| compound | space group | method | remark | effective mass of electrons [m_e] |
|---|---|---|---|---|
| actinium copper fluoride AcCuF₆ | C2/m, monoclinic | HISS | doubtful | 3.18 |
| copper zinc aluminum selenide CuZnAlSe₃ | Cm, monoclinic | TASK | - | 0.19 |